Computed values

crystal, symmetry, case, theory, remark, result
theta-Al2O3, C2/m, "+2% biaxial strain in the (001) plane, other dimensions held", DFT (PBE), -, reciprocal of the direction-averaged inverse hole effective mass 5.186 mₑ; E_strained − E_unstrained 9.888 meV/atom; mean in-plane stress σ∥ (positive = tensile) 8.289 GPa
Sn₂PbBaO₆, P4/mmm, -, DFT (PBE), doubtful, reciprocal of the direction-averaged inverse hole effective mass 1.486 mₑ